According to transition-state theory on ωB97M-V//r²SCAN+rVV10, trimethylaluminium adsorbed on non-crystalline SiO2 with 4.1 surface OH groups per square nanometer (1.45 nm² cell, gas at 10 Pa) (remark: not checked against measurements; one patch of a glass that a learned potential made; the slab has a lower form) has a log10 of the equilibrium fractional coverage by the intact molecule at 250 °C, ignoring reactions of -4.2.

At the r²SCAN+rVV10 level, the reaction H(g) + H* → H2(g) (abstraction by a radical) at a surface N adatom on 2×2-reconstructed GaN(0001) surface with N adatoms and H coverage (1.05 nm² cell) shows a ZPE correction to the activation barrier, relative to the adsorbed state of -0.03 eV, a change in the transition-state energy on including ZPE, versus separated reactants of -0.03 eV, a ZPE(adsorbed state before reaction) − ZPE(separated reactants) of 0.00 eV and a ZPE contribution to the overall reaction energy, with reactants and products both at infinite separation of -0.04 eV.

At the r²SCAN with HSE06 band edges + a polaron self-interaction correction level, Ag incorporated on the Al sublattice in monoclinic ordered In0.125Al0.875N (space group #8) (an ordered alloy, on the 2a site with 4 N neighbours at a mean 1.91 Å, with chemical potentials relative to the elements of -0.19 eV for Ag and -3.06 eV for Al) (remark: not converged with the cell's size; not checked against measurements) shows a formation energy in the -1 charge state with the Fermi level at the valence band maximum of 6.44 eV.

At the DD-r²SCAN level, a Co interstitial in 4H-silicon carbide (in its lowest form at each charge) (remark: not checked against measurements) shows a lowest diagonal component of the elastic dipole tensor in its principal axes, for charge state -1 and a Fermi level at the valence band edge (positive if it swells the crystal) of 9.8 eV, an intermediate principal value of the elastic dipole tensor (positive = expansive) for charge state -1, Fermi level at the VBM of 9.8 eV and a largest eigenvalue of the defect force-dipole tensor at charge -1, with the Fermi level at the valence band edge (positive when the defect expands the lattice) of 14.5 eV.

According to RPBE//rev-vdW-DF2, OOH on Cu(111) (remark: the same calculation in rev-vdW-DF2 missed its lab check) has a formation energy w.r.t. H2O(g) + H2(g) of 3.88 eV.

According to transition-state theory on r²SCAN-D4//PBE0-D3(BJ), the gas-phase reaction TeI2 + H2O → TeI(OH) + HI (remark: not checked against measurements; the barrier from the reactants' complex may be much higher) has a common logarithm of the pseudo-unimolecular rate constant in s⁻¹ at 200 °C with the co-reactant at 100 Pa of -11.2, a common logarithm of the pseudo-unimolecular rate constant in s⁻¹ at 300 °C with the co-reactant at 100 Pa of -8.8 and a common logarithm of the pseudo-unimolecular rate constant in s⁻¹ at 400 °C with the co-reactant at 100 Pa of -7.1.

According to r²SCAN with semicore states, a Zn atom (bonded to 4 O at 1.93 to 2.07 Å) in amorphous InGaZnO4 (defect-free, quenched sample 4) (remark: such values missed their lab check; a learned potential made the glass) has a ⁶⁷Zn C_Q of 17.4 MHz.

According to r²SCAN+rVV10, the band of the antisymmetric deformation of CH3 bonded to Si (6 modes per cell) at the reacting site after the step Si-H* + SiMe3(NMe2) → Si-SiMe3* + HNMe2 on Si(110), with one H on each top Si atom (1.3 nm² cell) (remark: the product may have lower forms) has a harmonic vibrational frequency (intensity-weighted average) of 1439 cm⁻¹ and a harmonic vibrational frequency upon H-to-D isotopic substitution of 1039 cm⁻¹.

At the RPBE level, Mo(110) with 25% of its top-layer atoms replaced by Bi (remark: the added element's arrangement is assumed) shows a work function of 3.94 eV.

At the r²SCAN-D4/SMD//B3LYP-D4 level, CH3C(O)OOH + Si(OH)(PH2)(SiH3)2 → CH3COOH + Si(OH)(PH2)(SiH3)(OSiH3) (in water) (undissociated molecules at 1 mol/L in pure water, no explicit solvent) (remark: checked against only a few measurements) shows a Gibbs free energy of reaction at 25 °C of -506.5 kJ/mol.

According to HSE06-D3(BJ)//r²SCAN+rVV10, the reaction ScCl* + F* + HCl(g) → ScCl2* + HF(g) at a top Sc atom (originally bonded to 5 F) on fivefold site on the (100) surface of ScF3 (1.62 nm² cell) (remark: not checked against measurements; a state may be metastable) has a ligand-uptake reaction energy of 0.34 eV.

According to a collision-limit estimate on r²SCAN-D4//PBE0-D3(BJ), the gas-phase reaction Bi(SiMe3)Cl2 → BiCl2 + SiMe3 (remark: not checked against measurements) has an upper bound on log10(k∞/s⁻¹) at 200 °C of -4.0, an upper bound on log10(k∞/s⁻¹) at 300 °C of 0.0 and an upper bound on log10(k∞/s⁻¹) at 400 °C of 2.9.

According to DFT-r2SCAN, an oxygen divacancy in baddeleyite-type hafnia (in its lowest form at each charge) (remark: the pair may not be bound; not checked against measurements) has a lowest diagonal component of the elastic dipole tensor in its principal axes, for charge state +2 and a Fermi level at the valence band edge (positive if it swells the crystal) of -5.0 eV, an intermediate principal value of the elastic dipole tensor (positive = expansive) for charge state +2, Fermi level at the VBM of -1.9 eV and a largest eigenvalue of the defect force-dipole tensor at charge +2, with the Fermi level at the valence band edge (positive when the defect expands the lattice) of 5.6 eV.

At the a mean-field microkinetic model on rev-vdW-DF2 (worse than guessing on published processes) level, the Rh(acac)(cod)/Al(CH3)3 thermal ALD process for Rh on Rh(111) (doses: 10 Pa for 2 s then 100 Pa for 10 s, with 5 s purges, acac: acetylacetonate, cod: 1,5-cyclooctadiene) (remark: this model missed its lab check; the model has no sink for the precursor's carbon, so any that stays limits growth; no growth of Rh, with solid C favoured; that may be false, as this functional puts deposition too far uphill; not yet steady) shows a net per-cycle Rh growth at 100 °C of 0.00 atoms/nm².

According to r²SCAN+rVV10, the reaction Zr(PMe3)* + 4 F* → Zr vacancy + ZrF4(PMe3)(g) at a top Zr atom (originally bonded to 6 F) on β-ZrF4(-111) surface (1.80 nm² cell) (remark: not checked against measurements; a state may be metastable) has a ΔE_des of the etch product of 3.08 eV.

At the DFT-PBEsol level, polar orthorhombic (Pca21) ZrO2 with Yb on 6.25% of the cation sites and compensating vacancies on 1.56% of the O sites (stress-free, one quasi-random Zr30Yb2O63 cell, uniform polarization reversal with oxygen crossing the cation planes, through Pbcm) (remark: the same calculation in r2SCAN+rVV10 missed its lab check; real films switch at far lower fields) shows a forward-switching intrinsic E_c, from the steepest gradient of the energy–polarization path of 16.0 MV/cm and an intrinsic coercive field from the maximum slope of the switching path, backward of 14.7 MV/cm.

According to DFT-r2SCAN, an interstitial O2 molecule in a-InGaZnO of composition In:Ga:Zn = 2:1:2 (at a site beside a void where it rests at charge 0 as a triplet O2 molecule, with O bonded to Zn at 2.36 Å, and O bonded to no metal) (remark: a learned potential made the glass; not checked against measurements, and a related check on crystals missed; one site in one model; in a larger cell the conduction band may take its electrons) has a (0/−) charge transition level below the CBM of 0.14 eV and a (−/2−) charge transition level below the CBM of -0.09 eV.

At the B3LYP-D4/C-PCM with no outer waters level, [Co(C3H4N2)2(H2O)4]2+ (solvent: water) (octahedral, quartet, ligand bound by 2 ring N, protonated at ring N ×2; ligand, in any protonation state: pyrazole) shows a Co-N(ring) coordination bond length of 2.081 Å, a shortest cobalt–water bond length of 2.129 Å and a length of the longest cobalt–water bond of 2.186 Å.

At the r²SCAN-D4//ωB97X-D3(BJ) level, the gas-phase dissociative ionization e⁻ + Ru(MeCp)(dmpd) → Ru(MeCp)⁺ + dmpd + 2 e⁻ (dmpd: 2,4-dimethylpentadienyl) (remark: not checked against measurements) shows a thermochemical threshold at 0 K of 10.63 eV.

At the ωB97M-V//ωB97X-D3(BJ) level, gaseous Ta(NtBu)F⁻ (anion of: (tert-butylimido)fluorotantalum) shows a ground state multiplicity M of 2.

According to HSE06 on r²SCAN geometries, a Zn atom (bonded to 5 O at 1.93 to 2.39 Å) in amorphous In-Ga-Zn-O (In:Ga:Zn = 1:3:6) (defect-free, quenched sample 1) (remark: such values missed their lab check; a learned potential made the glass) has a ⁶⁷Zn C_Q of 23.1 MHz.

According to r²SCAN on r²SCAN+rVV10 geometries, the adsorbed product of the step Ni(CO)4 → Ni(CO)3* + CO* on Ru(0001) (clean surface) (coverage 0.99 per nm²) (remark: the product may have lower forms) has a work function after adsorption of 5.61 eV.

According to PBE0-D3(BJ)/SMD//B3LYP-D4, OH⁻-mediated Ti–O bond scission in the TiO2 model cluster Ti(OH)3-OTi(OH)3 in water (3 further explicit waters, etchant at 1 mol/L, hydrolysis) (remark: this method missed its lab check; the metal has fewer neighbors than in many solids, so may react far more easily than its film; the metal may hold too few waters; ωB97M-V's barriers on metals are below measured ones; forms with a further bridge, which can be much lower, were left out) has a largest free energy barrier at 25 °C measured from the reactants or any preceding minimum of 41.7 kJ/mol and a log10(k_Eyring/s⁻¹) per bond at 25 °C with 1 mol/L etchant of 5.5.

According to DFT-r2SCAN, an Ga atom dissolved interstitially in amorphous Si3N4 (charge +2, Fermi level at mid-gap, mean over cells' lowest sites) (remark: not checked against measurements; a learned potential made the glass; the guest binds to a flaw of the glass in some cells; the glass settled further in some cells; charge or spin leaves the guest in some cells) has a solution energy referenced to bulk Ga of 2.21 eV and an E_sol vs. isolated Ga atom of -0.63 eV.

At the PBE0-D3(BJ)//ωB97X-D3(BJ) level, the gas-phase ion-pair formation e⁻ + Hacac → CH3CCHC(O)CH3⁺ + OH⁻ + e⁻ (parent molecule: acetylacetone (enol)) (remark: not checked against measurements) shows a thermochemical threshold at 0 K of 11.03 eV.

At the HISS level, O vacancy in the vicinity of the a-In3GaZn2O8/a-Al2O3 interface (1.4 Å into the amorphous Al2O3 from interface 2, total charge +1, reaction: H in the O vacancy → the vacancy + H on a nearby anion) (remark: one path at one site in one model; not checked against measurements) shows a forward energy barrier of 2.22 eV.

At the transition-state theory on rev-vdW-DF2//r²SCAN+rVV10 (no better than guessing on published processes) level, the initial uptake of (tert-butyl)phosphine with no inhibitor on pristine p(2×2) Si(100) with tilted dimers versus an amorphous HfO2 surface with a coverage of 6.7 OH per nm² (precursor at 10 Pa) (remark: this method missed its lab check on sticking probabilities; first steps on ideal surfaces, not a film's selectivity; one patch of a glass that a learned potential made; the limits are for a further step that takes 1 s or no time; this approach missed its lab check on selectivity; uptake on bare Si may be too low) shows a log10(uptake rate on bare Si / uptake rate on HfO2) at 400 °C (lower bound) of 3.2, a log10(uptake rate on bare Si / uptake rate on HfO2) at 500 °C (lower bound) of 2.4, a log10(uptake rate on bare Si / uptake rate on HfO2) at 600 °C (lower bound) of 2.1, an upper limit on the base-10 logarithm of the ratio of precursor uptake rates on bare silicon versus HfO2 at 400 °C of 15.1, an upper limit on the base-10 logarithm of the ratio of precursor uptake rates on bare silicon versus HfO2 at 500 °C of 13.8 and an upper limit on the base-10 logarithm of the ratio of precursor uptake rates on bare silicon versus HfO2 at 600 °C of 12.8.

At the ωB97M-V/SMD//B3LYP-D4 level, the first transition state in the aqueous cleavage of the Si-O bond of Si(CH3)2(OH)-OSiH3 (a cluster model of a low-k organosilicate) by acid hydrolysis with H3O⁺ (3 further explicit waters, etchant at 1 mol/L, associative path; at this point: Si-O forms and H transfer) shows a bond order (Wiberg) of the Si–O linkage to the departing fragment of 0.47, an IAO partial charge of the central Si of 1.65 e, an IAO charge on the leaving O of -0.86 e and a Wiberg bond index (WBI) for the incipient Si–O bond of 0.23.

According to DFT-r2SCAN, an In atom (bonded to 6 O; 2.69 Å from the defect) at an O vacancy (charge 0; the missing O was bonded to 2 In and 1 Ga; nearest metals In at 1.6 Å, In at 1.8 Å, In at 2.7 Å, Ga at 2.8 Å and Ga at 3.4 Å) in amorphous In-Ga-Zn-O (In:Ga:Zn = 2:1:1) (remark: not checked against measurements; a learned potential made the glass; with the core hole its sign may differ) has an initial-state contribution to the In 1s binding energy shift from the average over In atoms in the defect-free film of 0.27 eV and a ΔE_B(In 1s, initial state) with respect to the same site in the defect-free cell of 0.06 eV.

According to ωB97M-V//ωB97X-D3(BJ), the capture of a free electron by vapor-phase V(SH)4 with dissociation to V(SH)3⁻ + SH (remark: not checked against measurements; unsure, as CCSD(T) disagrees) has a thermochemical threshold at 0 K of -0.24 eV.

According to transition-state theory on HSE06-D3(BJ)//r²SCAN+rVV10, MoOCl4 adsorbed on a full inhibitor layer of aniline (bound by aniline + OH* → C6H6N* + H2O; 4.5 per nm²) on non-crystalline Al2O3 with 7.2 surface OH groups per square nanometer (1.11 nm² cell, gas at 10 Pa) (remark: not checked against measurements; its electronic state is in doubt; one patch of a glass that a learned potential made; the adsorbed precursor is ionized, so this holds only at about one per cell; the slab has a lower form; with estimated vibrations) has a log10 of the equilibrium fractional coverage by the intact molecule at 400 °C, ignoring reactions of -7.7.

According to harmonic transition-state theory on RPBE//rev-vdW-DF2, cyclo[CCH2CH2CHCH(O)CH2CH2CH]* → cyclo[CCCH2CH2CH(O)CHCH2CH2]* + H* on Ir(211) has a log10 of the forward rate constant in s⁻¹ at 200 °C of 10.3, a log10 of the forward rate constant in s⁻¹ at 300 °C of 10.8, a log10 of the forward rate constant in s⁻¹ at 400 °C of 11.1 and a log10 of the reverse reaction rate per site in s⁻¹ at unit coverages and 300 °C of 6.4.